rev-vdW-DF2 gives SiH3CH3* on Si-terminated TiSi(210) (cell axes b < c < a) (remark: this method missed its lab check on binding energies) a harmonic free energy of adsorption at 10 Pa (200 °C) of 0.06 eV, a harmonic free energy of adsorption at 10 Pa (300 °C) of 0.31 eV and a harmonic free energy of adsorption at 10 Pa (400 °C) of 0.56 eV.